First-principles data

## 4H-SiC (P63mc), Cl on C's site next to vanadium (V, which isn't a vacancy) on Si's site, 4H polytype, charge +3, spin 1/2, on the quasi-cubic site of C and the quasi-cubic site of Si, about Cs symmetry, nucleus: Si with 4 C at 1.87 to 1.90 Å, 3.21 Å from the atom with the most spin, mean of 2 alike
PBEsol on HSE06 geometries results
remark: the isotropic part lacks core polarization
isotropic hyperfine interaction with the ²⁹Si nucleus: -7.85 MHz
anisotropic ²⁹Si hyperfine constant b (A∥ = a + 2b): -0.52 MHz